DFT results

HSE06 run on cubic LiTiPdIn (F-43m) finished: theoretical E_gap = 0.84 eV
PBEsol+DMFT run on ZrNi5As (P4/mmm) finished: theoretical E_gap = 0.00 eV
HSE06+D3(BJ) run on monoclinic SnPtS2TeSe (C2/m) finished: theoretical E_gap = 1.02 eV
HSE06 run on tetragonal Mg2CdO3 (I4/mmm), keeping the Mg2ZnO3 lattice finished: theoretical E_gap = 3.24 eV
HISS run on rhombohedral ordered Mg0.5Cd1.5SnO4 (R-3m) finished: theoretical E_gap = 3.01 eV
DD-RSH-CAM run on dolomite CaMgC2O6 (R-3), uniaxial [0001] strain of +1.5%, laterally clamped finished: theoretical E_gap = 10.15 eV
HSE06 run on Nb2O5 (Fdd2) finished: theoretical E_gap = 5.51 eV; vs measured: Nb2O5 (amorphous): band gap 3.4 eV
HISS run on tetragonal Pb2Cl5F (I4mm) finished: theoretical E_gap = 2.26 eV